Calculated properties

Q: What does DD-r²SCAN give for the Mg_Ge defect in alpha-quartz GeO2 (P3_121, trigonal) (net spin 4 μB at charge +2 and 3 μB at charge +1, in a metastable form at charge +2 and +1) (remark: the same atoms are lower as another defect; such values missed their lab check)?
A: The vertical emission energy if radiative (electron capture at charge +2) is 4.56 eV, the vertical photoionization energy (electron release from charge +1) is 7.27 eV, the vertical emission energy if radiative (hole capture at charge +1) is 0.56 eV and the vertical photoionization energy (hole release from charge +2) is 3.26 eV.

Q: What does r²SCAN+rVV10 give for the reaction CoCl2(NH3)2* + 2 H* (on O) → Co vacancy holding 2 H + CoCl2(NH3)2(g) at a top Co atom (originally bonded to 5 O) on pristine CoO(100) surface (1.42 nm² cell) (remark: not checked against measurements; a structure isn't fully relaxed; another spin state is close in energy)?
A: The desorption energy of the etch product is 2.38 eV.

Task: estimate the PBEsol with a finer k-mesh on r²SCAN+rVV10 geometries result for a shorted capacitor of polar (Pca21) Hf0.5Zr0.5O2 (001) between O-ended IrO2(100) electrodes (8 cation planes thick, ordered alloy, rutile IrO2 strained to fit the film, abrupt single-domain model, polarization counted from cubic fluorite, with 1 O added for each outermost cation at its top interface, polarized toward the top interface) (remark: not checked against measurements; the reference film became distorted at an interface; includes any change in the interface's reconstruction).
Answer: energy change from the stoichiometric interface (relative to O2 at 0 K, uncorrected) -0.34 eV per O added

Q: What does RPBE-D3//r²SCAN+rVV10 give for NH2 adsorbed on GaN(10-10), with one NH2 on each top Ga and one H on each top N (coverage 1.01 per nm², intact) (remark: not checked against measurements)?
A: The adsorption energy (negative if bound) is -0.45 eV.

Q: What does rev-vdW-DF2 give for TaI5 adsorbed on Al-terminated Al3Ta(110) precovered with 17.2 Al per nm² (1.4 nm² cell) (remark: this method missed its lab check on clean surfaces; the surface itself rearranges; an adsorbed state may be short-lived)?
A: The change in adsorption energy from the clean surface (positive if weaker) is 0.51 eV.

Task: estimate the DFT (LDA) result for rutile-type TiO2 with 1 substitutional Mg on the Ti sublattice and 1 vacancy on the O sublattice per 8-formula-unit cell (lowest arrangement found, (101) film clamped to the lattice of RuO2, space group P1, the ideal rutile cell's axes) (remark: not checked against measurements; for one orientation of the dopants; the film keeps a shear from its dopants' order; undoped rutile TiO2 comes out much too soft; includes local shifts around the defects).
Answer: ionic polarization from formal charges 15.0 μC/cm²

Task: estimate the result of a mean-field microkinetic model on optB88-vdW//rev-vdW-DF2 (worse than guessing on published processes) for thermal ALD of platinum films on Pt(111) from Pt(CH2CHCH2)2, with H2 as the second reactant (doses: 10 Pa for 2 s then 100 Pa for 10 s, with 5 s purges) (remark: this model missed its lab check; the precursor already loosens a ligand as it lands; the model has no sink for the precursor's carbon, so any that stays limits growth; unlimited, CVD-like growth from an endless supply of gas, with solid C favoured).
Answer: net Pt growth per cycle (100 °C) 93 atoms/nm², net Pt growth per cycle (200 °C) 14000 atoms/nm², net Pt growth per cycle (300 °C) 13 atoms/nm² and net Pt growth per cycle (400 °C) 78 atoms/nm²

Task: estimate the DFT (r2SCAN) result for In at the Σ5 (001) twist GB in bcc Mo (one solute atom per 0.99 nm²) (remark: only its sign was checked against measurements).
Answer: Rice-Wang change in the work of separation per solute atom (negative if embrittling) (solute left where the cleavage finds it) -1.43 eV and change in the work of separation per area (solute left where the cleavage finds it) -0.23 J/m²

Q: What does DD-r²SCAN give for Hf on In's site next to a vacancy of Ga in InGaZnO4 (P2/m) (with its cations ordered, on the In site with 6 O neighbours at a mean 2.19 Å, net spin 2 μB at charge 0 and 1 μB at charge -1) (remark: one charge is never the lowest (negative U); such values missed their lab check)?
A: The vertical emission energy if radiative (electron capture at charge 0) is 0.97 eV, the vertical photoionization energy (electron release from charge -1) is 3.38 eV, the vertical emission energy if radiative (hole capture at charge -1) is 0.70 eV and the vertical photoionization energy (hole release from charge 0) is 3.11 eV.

Q: What does DFT (r2SCAN) give for Cr migration by the interstitial mechanism in Ti (P63/mmc)?
A: The magnetic moment of Cr (at the transition state) is 0 μB, the relaxation volume (at the transition state) is 13.6 Å³ and the shortest Cr-Ti distance (at the transition state) is 2.23 Å.

Task: estimate the r²SCAN with semicore states result for an O atom (bonded to 1 In, 1 Ga and 1 Zn at 1.82 to 2.14 Å) (the higher in coupling of 2 such) in amorphous mixed oxide of indium, gallium and zinc in the atomic proportions 3:2:1 (defect-free, quenched sample 6) (remark: such values missed their lab check; a learned potential made the glass; the sign means little, as η is near 1).
Answer: quadrupole coupling C_Q of ¹⁷O 4.60 MHz

Q: What does ωB97M-V//ωB97X-D3(BJ) give for the gas-phase dissociation Te(NH2)(NHtBu)⁻ → Te(NHtBu)⁻ + NH2 (remark: not checked against measurements)?
A: The dissociation energy at 0 K is 0.90 eV.

Q: What does harmonic transition-state theory on r²SCAN+rVV10//rev-vdW-DF2 give for the reaction Rh(cyclo[CH2CH2CHCHCH2CHCHCH])(EtCp)* → Rh(EtCp)* + cyclo[CH2CH2CHCHCH2CHCHCH]* on Rh(100) (remark: the same calculation in rev-vdW-DF2 missed its lab check on barriers; a bond is so stretched that an adsorbate may be little more than its pieces; close to its periodic image, so may depend on the cell's size; the barrier may be far too high, as the path may not begin at the reactant's lowest pose; the path may not begin at the reactant's pose; DFT didn't follow the whole path; the saddle is mainly another motion than the bond's breaking)?
A: The log10 of the forward rate constant in s⁻¹ (200 °C) is 6.1, the log10 of the forward rate constant in s⁻¹ (300 °C) is 7.1 and the log10 of the forward rate constant in s⁻¹ (400 °C) is 7.8.

Q: What does r²SCAN+rVV10 give for Ge at the coincidence interface of Cu(111) with two sheets of graphene (one solute atom per 0.66 nm², matched at 12:13 surface cells, rotated by 16.1°, graphene strained by -1.5% and -1.5%) (remark: not checked against measurements; an idealized interface, with no sites tried inside the graphene)?
A: The free-surface segregation energy from a substitutional site in bulk Cu (negative if bound) (solute on the graphene fracture surface) is 3.58 eV.

Q: What does DFT (r2SCAN) give for Tc on Si's site in diamond cubic Si (Fd-3m) (net spin 1 μB at charge 0 and 0 μB at charge -1) (remark: such barriers missed their lab check, and real ones can be far lower)?
A: The classical capture barrier from the configuration-coordinate curves (electron capture at charge 0) is 1.13 eV, the Marcus capture barrier (electron capture at charge 0) is 1.23 eV, the classical capture barrier from the configuration-coordinate curves (hole capture at charge -1) is 0.11 eV and the Marcus capture barrier (hole capture at charge -1) is 0.09 eV.

Q: What does r²SCAN+rVV10 give for perovskite CaTiO3 with 4 Bi for Ca and 4 Sc for Ti in 8 formula units (one quasi-random cell, stress-free, space group Cc, pseudocubic axes a ≤ b ≤ c) (remark: not checked against measurements; the perovskite cell's tilts and polarity may come from its cation order)?
A: The mean bond angle at the anions that join octahedra is 151.8 degrees and the largest deviation of a cell angle from 90° is 0.5 degrees.

Q: What does rev-vdW-DF2 give for the band of the C-H stretch of CH bonded to two C and Hf (5 modes per cell) at the reacting site after the step O-H* + (O)2Hf(C5H5)(NMe2)* → (O)3Hf(C5H5)* + HNMe2 (earlier: HfCp(NMe2)3 binds at O-H and loses NMe2 as HNMe2, then the grafted group loses NMe2 as HNMe2 to another O-H) on amorphous SiO2 surface model (OH coverage = 4.1 nm⁻²) (1.5 nm² cell) (remark: such values missed their lab check in r2SCAN+rVV10; one small patch, and a learned potential made the glass; the product may have lower forms)?
A: The harmonic wavenumber (intensity-weighted mean) is 3147 cm-1.

Task: estimate the ωB97X-D3(BJ) result for gaseous Ge(OH)(iPr-amd)⁺ (doublet, cation of: (N,N'-diisopropylacetamidinato)(hydroxo)germanium).
Answer: Ge-O distance 1.750 Å, shortest Ge-N distance (center to ligand) 1.906 Å, longest Ge-N distance (center to ligand) 1.914 Å, N-Ge-N angle 69 degrees, smallest N-Ge-O angle 109 degrees and largest N-Ge-O angle 114 degrees

Task: estimate the r²SCAN with a full core hole result for an O atom (neighbours Ga at 1.83 Å (which has 4 O), Ga at 1.88 Å (5 O), Zn at 2.04 Å (5 O), Ga at 2.13 Å (5 O)) in non-crystalline Ga-Zn oxide of metal composition Ga:Zn = 5:1 (defect-free, quenched sample 6, 1 eV broadening, energy scale calibrated to ZnO's measured peak) (remark: such values missed their lab check; a learned potential made the glass).
Answer: onset of the O K-edge absorption (where the cross-section reaches 0.25 Mb) 533.19 eV, centroid of the O K-edge absorption (over 528 to 548 eV) 539.16 eV, peak energy of the O K-edge absorption (1st of 2 peaks) 535.1 eV and peak energy of the O K-edge absorption (2nd of 2 peaks) 540.2 eV

Q: What does LAK on r²SCAN geometries give for an O atom (bonded to 3 In; 2.67 Å from the defect) at an O vacancy with one H 2.9 Å away (charge -1; as H on metal; the missing O was bonded to 2 In, 1 Ga and 1 Zn; the metals nearest to the vacant site are In at 1.4 Å, Ga at 1.7 Å, In at 2.5 Å, Zn at 2.5 Å and In at 3.6 Å) in amorphous mixed oxide of indium, gallium and zinc in the atomic proportions 3:1:1 (remark: such values missed their lab check; a learned potential made the glass; metals trap two of the electrons, and in HSE06 such forms are almost never as stable as charge +1)?
A: The quadrupole coupling C_Q of ¹⁷O is 5.49 MHz.

Q: What does PBEsol ΔSCF on r²SCAN geometries give for the C_O-Nb_Hf associate in monoclinic HfO2 (charge -1, on the O site with 4 Hf at 2.14 to 2.25 Å, atom: Nb with 1 C at 1.92 Å and 6 O at 2.03 to 2.28 Å, part of the defect) (remark: such values missed their lab check, which had only other elements)?
A: The core-level Nb 3d binding-energy shift (relative to Nb on Hf's site at charge +1) is -2.21 eV.

Q: What does r²SCAN+rVV10 give for the etch step SOCl2(g) → Cl (on 3 Y) + SOCl (on 1 O and 1 Y) (SOCl2 breaking its S-Cl bond) on bare (111) surface of cubic bixbyite Y2O3 (1.94 nm² cell)?
A: The highest occupied level of the slab (before the step, relative to vacuum) is -5.71 eV, the lowest unoccupied level of the slab (before the step, relative to vacuum) is -2.22 eV and the change in the cell's outward dipole (with the products adsorbed, from the surface before the step) is -0.35 e Å.

Task: estimate the r²SCAN with HSE06 band edges result for the Re_Zn defect in ordered ZnSe0.25S0.75 (P-43m, cubic) (an ordered alloy).
Answer: zero phonon line (electron capture at charge +2) 2.28 eV, relaxation energy (electron capture at charge +2) 0.24 eV, mean phonon energy (electron capture at charge +2) 26 meV, lower bound on the Huang Rhys factor (electron capture at charge +2) 9.3, classical barrier to nonradiative capture (electron capture at charge +2) 4.22 eV and emission width at 300 K (electron capture at charge +2) 0.28 eV

Task: estimate the r²SCAN+rVV10 result for regular Al–O bond, near-interface, Al2O3 on Ge(001) (0.9 Å into the amorphous Al2O3 from interface 1, the upper (001) face of Ge against Al2O3, total charge 0, reaction: Al-O + HF → Al-F + H-O) (remark: one path at one site in one model; a route with other bond changes is lower; not checked against measurements).
Answer: energy of the transition state relative to the neutral site alone and HF in the gas 0.35 eV

Task: estimate the DFT (r2SCAN) result for Si2N2O (Cmc2_1, orthorhombic) (sinoite structure, axes c < b < a, in shear on (100) along [001], other stresses relaxed) (remark: on a k-mesh that may miss the band edges).
Answer: calculated band gap (at 17.5% shear strain) 5.17 eV, calculated band gap (at 21% shear strain) 4.94 eV, calculated band gap (at 24.5% shear strain) 4.69 eV, calculated band gap (at 28% shear strain) 4.40 eV, calculated band gap (at 31.5% shear strain) 4.14 eV and calculated band gap (at 32.4% shear strain) 4.09 eV

Q: What does r²SCAN+rVV10 give for wurtzite ZnS with Ca on 4.17% of the cation sites (stress-free, one quasi-random Zn46Ca2S48 cell)?
A: The mean Born effective charge of Zn (perpendicular to c) is 1.93 e, the mean Born effective charge of Zn (along c) is 2.02 e, the mean Born effective charge of Ca (perpendicular to c) is 2.15 e, the mean Born effective charge of Ca (along c) is 2.32 e, the mean Born effective charge of S (perpendicular to c) is -1.94 e and the mean Born effective charge of S (along c) is -2.03 e.

Q: What does binary-encounter-Bethe (BEB) theory on G0W0 levels//ωB97X-D3(BJ) give for gaseous InCl2I (name: dichloroiodoindium) (remark: not checked against measurements)?
A: The electron energy at the peak of the ionization cross section is 66 eV.

Q: What does collision-limit rate theory on r²SCAN-D4//ωB97X-D3(BJ) give for the ligand-exchange pathway from HfF4 + GeH4 to HfHF3 + GeH3F in the gas phase (remark: not checked against measurements; no saddle was found, and the real rate may be far lower)?
A: The log10 of an upper bound on the rate constant in cm³ molecule⁻¹ s⁻¹ (100 °C, high-pressure limit) is -31.7, the log10 of an upper bound on the rate constant in cm³ molecule⁻¹ s⁻¹ (200 °C, high-pressure limit) is -26.7, the log10 of an upper bound on the rate constant in cm³ molecule⁻¹ s⁻¹ (300 °C, high-pressure limit) is -23.4 and the log10 of an upper bound on the rate constant in cm³ molecule⁻¹ s⁻¹ (400 °C, high-pressure limit) is -21.1.

Q: What does harmonic transition-state theory on r²SCAN+rVV10//rev-vdW-DF2 give for the fragmentation of adsorbed CHCHCH into C2H2 and CH adspecies on Al-terminated NiAl(100) (remark: the same calculation in rev-vdW-DF2 missed its lab check on barriers; a much lower path may exist)?
A: The log10 of the forward rate constant in s⁻¹ (200 °C) is -10.1, the log10 of the forward rate constant in s⁻¹ (300 °C) is -6.1, the log10 of the forward rate constant in s⁻¹ (400 °C) is -3.2 and the log10 of the backward rate constant in s⁻¹ (300 °C, per site at unit coverages) is -3.2.

Task: estimate the r²SCAN+rVV10 result for the etch step (*Si)SiCl3 → *SiCl + SiCl2(g) (SiCl2 leaving; once the site has reacted with 2 HCl) on Si0.5Ge0.5(100)-(2×1):Cl (one Cl per dimer atom) (at the Si that starts bonded to Cl at 2.04, Cl at 2.04, Cl at 2.04 and Si at 2.38 Å, whose 2.04 Å bond breaks, whose 2.38 Å bond breaks, 1.22 nm² cell) (remark: includes the strain of a crowded layer; may include the relief of strain in an etched pit; one random arrangement of the alloy).
Answer: change in the cell's outward dipole (after the step, with any gaseous product gone, from the surface before the step) -0.03 e Å

Q: What does r²SCAN + T-matrix and Boltzmann transport give for As on Al's site in wurtzite AlN (P63mc) (charge -1, 1 unpaired electron, no free-carrier scattering, 1e20 defects/cm³, averaged over directions) (remark: this method missed its lab check on dopants that give free carriers; the defect's scattering is probably a little low; leaves out scattering by the defect's spin or reorientation)?
A: The lattice thermal conductivity at 300 K (with only the defect's force-constant change) is 130 W/(m K).

Task: estimate the r²SCAN+rVV10 result for a shorted capacitor of polar (Pca21) HfO2 (001) between Mo(110) electrodes (8 cation planes thick, bcc Mo strained to fit the film, abrupt single-domain model, polarization counted from cubic fluorite, with 1/2 N added for each outermost cation at its top interface, polarized toward the top interface, planes counted from the interface that the polarization points away from) (remark: not checked against measurements).
Answer: density of states at the Fermi level in cation plane 7 0.0066 per eV per cation and density of states at the Fermi level in cation plane 8 0.13 per eV per cation